Calculated properties

1. Fd-3m Gd2Ti2O7(100) on I222 Ag2BaSnS4(001): r²SCAN+rVV10 work of separation 0.90 J/m², shortest distance across 2.52 Å, interface dipole -0.40 eV
2. PtGa2 on AlN(0001): r²SCAN with HSE06 band edges (remark: this method failed its lab check) electron barrier 2.74 eV, hole barrier 2.86 eV
3. GaN (0001)A [P63mc]/InGaO3 (0001) [P63/mmc] interface: r²SCAN+rVV10 with HSE06 band edges valence offset (film less substrate) 0.49 eV, conduction offset (film less substrate) 0.39 eV
4. a-ZrO2 covered by crystalline Mo: r²SCAN with HSE06 band edges (remark: a learned potential made the glass; doubtful) hole barrier 3.899 eV
5. Ir (111)/Pt2Si (101) (ThH2 structure) interface: r²SCAN+rVV10 work of separation 3.22 J/m², work of adhesion (at most twice the metal's surface energy) 3.22 J/m², contact angle 84 degrees, spacing 2.17 Å
6. CrRu on amorphous Al2O3: r²SCAN with HSE06 band edges (remark: a learned potential made the glass; doubtful) hole barrier 4.14 eV
7. Bi (0001)/Ta2O5 (110) (B-type pentoxide structure) interface: r²SCAN+rVV10 with HSE06 band edges electron barrier 2.10 eV
8. Gd2O3 (110) [Ia-3]/GdAlO3 (001) [Pnma] interface: r²SCAN+rVV10 with HSE06 band edges (remark: 4f levels left out) valence offset (film less substrate) 0.18 eV, conduction offset (film less substrate) -1.26 eV
9. a-Al2O3 covered by crystalline W3Tc: r2SCAN (remark: a learned potential made the glass) work function of the parted electrode 4.847 eV, unrelaxed work of separation 2.275 J/m²
10. P2/c InTaO4(110) on Ia-3 Lu2O3(110): r²SCAN+rVV10 with HSE06 band edges valence offset (film less substrate) -0.39 eV, conduction offset (film less substrate) -0.75 eV
11. La0.5Bi0.5ScO3/BiInO3 on La0.5Bi0.5ScO3(001): a dielectric-dependent hybrid with spin–orbit coupling hole barrier from the first layer into the second -0.102 eV, theoretical first layer's gap 3.841 eV, theoretical second layer's gap 3.520 eV
12. HfRh3/CdSe (000-1): r²SCAN with HSE06 band edges (remark: this method failed its lab check) electron barrier 0.00 eV, hole barrier 1.42 eV
13. Ga (010)/YTaO4 (010) (M′-fergusonite structure) interface: r²SCAN+rVV10 with HSE06 band edges electron barrier 0.98 eV
14. Fm-3m CeO2(111) on Pnnm OsSb2(010): r²SCAN+rVV10 work of separation 0.53 J/m², shortest distance across 1.99 Å, interface dipole -0.06 eV
15. monolayer PtSe2 supported on Co (10-10): r²SCAN+rVV10 with HSE06 band edges (remark: this method failed a lab check: a barrier's change between two contacts, against spectra) electron barrier 1.076 eV, hole barrier 0.665 eV
16. RaF2 (111) [Fm-3m]/CaO2 (001) [I4/mmm] interface: r²SCAN+rVV10 with HSE06 band edges valence offset (film less substrate) -1.70 eV, conduction offset (film less substrate) 0.99 eV
17. LaPb3 (100) [Pm-3m] on a Sb2S3 (100) [Pnma] substrate: r²SCAN+rVV10 (remark: this method failed a lab check: work of separation) work of separation 1.12 J/m²
18. TaPd2/3C-SiC (110): r²SCAN with HSE06 band edges (remark: this method failed its lab check) electron barrier 0.50 eV, hole barrier 1.72 eV
19. ErH2 on Si(110): r2SCAN interface energy 0.92 J/m²
20. Nb3Te (100) [Pm-3n] on a Ba2HfS4 (001) [I4/mmm] substrate: r²SCAN+rVV10 shortest distance across 2.40 Å, interface dipole 1.33 eV
21. K0.5Ag0.5SbO3/NaTaO3 interface on SrTiO3(001): a dielectric-dependent hybrid with spin–orbit coupling hole barrier from the first layer into the second 0.847 eV, theoretical first layer's gap 1.165 eV, theoretical second layer's gap 4.452 eV
22. ScAg4/4H-SiC (000-1): r²SCAN with HSE06 band edges (remark: this method failed its lab check) electron barrier 1.57 eV, hole barrier 1.56 eV
23. Al3Sc (111)/ZrC (110) (rock salt structure) interface: r²SCAN+rVV10 spacing 2.03 Å
24. Sr2Ta2O7 (010) [Cmcm]/As2Te3 (001) [C2/m] interface: r²SCAN+rVV10 with HSE06 band edges valence offset (film less substrate) -2.04 eV, conduction offset (film less substrate) 1.65 eV